Calculated properties

* cubic diamond (carbon), substitutional Be (Be_C), q = -2: r²SCAN separation between the beryllium atom and each of its 4 nearest carbon atoms 1.64 Å, harmonic beryllium–carbon stretch constant for the 4 closest carbon atoms 14.6 eV/Å²